Calculated properties

compound, space group, system, functional, remark, E_f [eV per atom]
Hf2AlC MAX phase, -, -, LDA, doubtful: it includes the strain energy of another functional's geometry, -0.76
HfTi2Te2Se4, "C2/c, no. 15", -, HSE06+D3(BJ), doubtful: it includes the strain energy of another functional's geometry, -1.16
Mo4WAl, "C2/m, no. 12", -, HSE06, -, -0.08
WRu2Zn, "Fm-3m, no. 225", -, PBEsol, -, -0.11
CoSBr, C2/m, "sheet, 1 layer", MACE-MPA-0 (machine-learned potential), doubtful: it includes the strain energy of another functional's geometry, -0.46
Rb2CdCl2Br2, "I4/mmm, no. 139", -, HSE06, -, -1.67
RbLiSnCl6, "P312, no. 149", -, PBEsol, -, -1.47
MnCu2Ga, "Fm-3m, no. 225", -, r2SCAN, doubtful: it includes the strain energy of another functional's geometry, -0.14
Mn2FePtNiPd7, "Cm, no. 8", -, PET-OMat-S (machine-learned potential), -, -0.20
Zr3N2, "Immm, no. 71", -, HSE06, doubtful: it includes the strain energy of another functional's geometry, -1.55
Ti6Ni2N, "C2/m, no. 12", -, PET-OMat-S (machine-learned potential), -, -0.63
ScSbS2, "C2/c, no. 15", -, LDA, doubtful: it includes the strain energy of another functional's geometry, -1.29